Task: estimate the N12 result for ThSe₂Cl₂ (C2/m) (remark: doubtful).
Answer: hole mass (harmonic mean over directions) 1.291 m_e

Task: estimate the r2SCAN+D3(BJ)-ATM result for yttrium indate (YInO₃) (Cm) (remark: doubtful).
Answer: hole mass (harmonic mean over directions) 3.668 m_e

Q: What does rVV10 give for I8BrCl3 (P1) (remark: doubtful)?
A: The hole mass (harmonic mean over directions) is 1.965 m_e.

Task: estimate the PBEsol result for Cd2SnSeS3 (Cm) (remark: doubtful).
Answer: hole mass (harmonic mean over directions) 0.403 m_e

Q: What does AM05 give for Sr₂InBiO₆ (C2/m) (remark: doubtful)?
A: The hole mass (harmonic mean over directions) is 1.923 m_e.

Task: estimate the AM05 result for KRbCaZn₂Se₄ (Cm) (remark: doubtful).
Answer: hole mass (harmonic mean over directions) 0.762 m_e

Q: What does r2SCAN give for SrZnWO5 (C2/c) (remark: doubtful: two programs disagree under PBEsol)?
A: The hole mass (harmonic mean over directions) is 1.136 m_e.

Q: What does PBEsol give for La₄S₄TeSe (C2/m) (remark: doubtful)?
A: The hole mass (harmonic mean over directions) is 0.927 m_e.

Task: estimate the r2SCAN+rVV10 result for Ba₂HFBr₂ (P-4m2).
Answer: hole mass (harmonic mean over directions) 1.941 m_e

Q: What does optPBE-vdW give for Ag₂AlF₅ (Immm) (remark: doubtful)?
A: The hole mass (harmonic mean over directions) is 5.023 m_e.

Q: What does PBEsol give for MgCd2BeS4 (Pm)?
A: The hole mass (harmonic mean over directions) is 0.535 m_e, the shear modulus (Hill average) is 22.04 GPa, the Young's modulus (Hill average) is 59.34 GPa, the Poisson's ratio (Hill average) is 0.346 and the longitudinal speed of sound in a polycrystal is 4.979 km/s.

Q: What does r2SCAN give for FrLiZnTeSe (C222₁)?
A: The hole mass (harmonic mean over directions) is 0.540 m_e.

Q: What does LDA give for KMg2InSe2S2 (Fmm2) (remark: doubtful)?
A: The hole mass (harmonic mean over directions) is 0.894 m_e.

Q: What does LDA (VWN) give for ScInAl₂O₆ (P-3m1)?
A: The hole mass (harmonic mean over directions) is 1.520 m_e.

Q: What does SCAN give for NaGaGeSe₂S₂ (C2)?
A: The hole mass (harmonic mean over directions) is 0.755 m_e and the energy of mixing from NaGaGeS4 and NaGaGeSe4 in the I-4 structure is -2.67 meV/atom.

Q: What does r2SCAN give for Ba₃SrH₄N₄ (Imm2)?
A: The hole mass (harmonic mean over directions) is 0.864 m_e, the highest zone-centre vibration of the computed cell is 3246 cm⁻¹ and the energy of mixing from SrHN and BaHN in the Cmcm structure is 11.44 meV/atom.